[ωB97M-V//ωB97X-D3(BJ)] gas-phase electron-impact dissociative ionization SrBr + e⁻ → Sr⁺ + Br + 2e⁻ (remark: not checked against measurements): thermochemical threshold energy at 0 K = 9.23 eV
[ωB97M-V//ωB97X-D3(BJ)] the gas-phase dissociative ionization e⁻ + MoBr2(CO)2 → MoBr2(CO)⁺ + CO + 2 e⁻ (remark: not checked against measurements): thermochemical threshold energy at 0 K = 9.67 eV
[ωB97M-V//ωB97X-D3(BJ)] dissociative electron capture by gaseous SiI3 to give SiI2⁻ and atomic iodine (remark: not checked against measurements): thermochemical threshold energy at 0 K = -0.33 eV
[PBE0-D3(BJ)//ωB97X-D3(BJ)] AuS(g) + e⁻ → Au⁻(g) + S(g) (remark: not checked against measurements; includes a large, rough spin-orbit shift): thermochemical threshold energy at 0 K = 0.70 eV
[B2GP-PLYP-D3(BJ)//ωB97X-D3(BJ)] gas-phase dissociative ionization e⁻ + Al(iPr)Cl → AlCl⁺ + iPr + 2 e⁻ (remark: not checked against measurements): thermochemical threshold energy at 0 K = 10.19 eV
[ωB97M-V//ωB97X-D3(BJ)] gas-phase DEA reaction NbF2Cl + e⁻ → NbF2 + Cl⁻ (remark: not checked against measurements): thermochemical threshold energy at 0 K = 0.84 eV
[B2GP-PLYP-D3(BJ)//ωB97X-D3(BJ)] gas-phase dissociative electron attachment e⁻ + PH2(NHtBu) → PH2 + NHtBu⁻ (remark: not checked against measurements): thermochemical threshold energy at 0 K = 2.29 eV
[B2GP-PLYP-D3(BJ)//ωB97X-D3(BJ)] the gas-phase ion-pair formation e⁻ + GeH3(SiH3) → GeH2(SiH3)⁺ + H⁻ + e⁻ (remark: not checked against measurements): thermochemical threshold energy at 0 K = 10.31 eV
[ωB97M-V//ωB97X-D3(BJ)] dissociative electron ionisation of an isolated SiBrI3 molecule into SiI3⁺, atomic bromine and 2 outgoing electrons (remark: not checked against measurements): thermochemical threshold energy at 0 K = 10.78 eV
[CCSD(T)//ωB97X-D3(BJ)] gas-phase dissociative ionization e⁻ + Al(nBu)Cl2 → Al(nBu)Cl + Cl⁺ + 2 e⁻ (remark: not checked against measurements): thermochemical threshold energy at 0 K = 18.03 eV
[CCSD(T)//ωB97X-D3(BJ)] dissociative electron capture by gaseous SnH2I2 to give SnH2I⁻ and atomic iodine (remark: not checked against measurements): thermochemical threshold energy at 0 K = -0.09 eV
[PBE0-D3(BJ)//ωB97X-D3(BJ)] gas-phase dissociative ionization e⁻ + HfCp2 → HfCp + Cp⁺ + 2 e⁻ (remark: not checked against measurements; a ground state's spin is unsure): thermochemical threshold energy at 0 K = 12.89 eV
[r²SCAN-D4//ωB97X-D3(BJ)] gas-phase ion-pair formation e⁻ + n-C4H10 → CH3CHCH2CH3⁺ + H⁻ + e⁻, parent molecule: butane (remark: not checked against measurements): thermochemical threshold energy at 0 K = 10.48 eV
[CCSD(T)//ωB97X-D3(BJ)] the gas-phase dissociative ionization e⁻ + W(OH)4 → W(OH)3⁺ + OH + 2 e⁻ (remark: not checked against measurements): thermochemical threshold energy at 0 K = 10.72 eV
[ωB97M-V//ωB97X-D3(BJ)] dissociative electron ionisation of an isolated IF7 molecule into IF6⁺, atomic fluorine and 2 outgoing electrons (remark: not checked against measurements): thermochemical threshold energy at 0 K = 11.95 eV
[ωB97M-V//ωB97X-D3(BJ)] gas-phase dissociative electron attachment e⁻ + Fe(CO)4(CNMe) → Fe(CO)4 + CNMe⁻ (as loosely held pieces), CNMe: methyl isocyanide (remark: not checked against measurements; far from the other functionals; the double hybrid and the other functionals disagree; a ground state's spin is unsure): thermochemical threshold energy at 0 K = 1.80 eV